{"compound": "β-Si3N4", "space_group": "P63/m", "system": "vacancy of N, charge -2, spin 1/2, on the N site with 3 Si at a mean 1.74 Å, about Cs symmetry, nucleus: N with 3 Si at 1.70 to 1.83 Å, 1.83 Å from the atom with the most spin", "method": "r2SCAN on HSE06 geometries", "remark": "in a test radical the isotropic part was over 25% off the all-electron value", "isotropic ¹⁴N hyperfine coupling a [MHz]": 46.3, "axial ¹⁴N hyperfine coupling b (A∥ = a + 2b) [MHz]": 2.32}
{"compound": "wurtzite GaN", "space_group": "P63mc", "system": "B on Ga's site next to interstitial N, charge +2, spin 1/2, about Cs symmetry, nucleus: N with 1 N at 1.39 Å and 2 Ga at 2.00 to 2.01 Å, 1.39 Å from the atom with the most spin, mean of 2 alike", "method": "r2SCAN on HSE06 geometries", "remark": "in a test radical the isotropic part was over 25% off the all-electron value", "isotropic ¹⁴N hyperfine coupling a [MHz]": 7.23, "axial ¹⁴N hyperfine coupling b (A∥ = a + 2b) [MHz]": 6.88}